| Crystal | Case | Theory | Remark | Relaxation energy in charge state +1, from the equilibrium geometry of charge state +2 [eV] |
|---|---|---|---|---|
| monoclinic Ga₂O₃ | sulfur-on-oxygen substitution (S_O), O site type: 3 × Ga at mean 1.91 Å, spin polarization 0 μB at q = +2 and 1 μB at q = +1 | DD-r²SCAN | a lower electronic state was found; one charge is never the lowest (negative U); from an extrapolated curve; such values missed their lab check | 2.83 |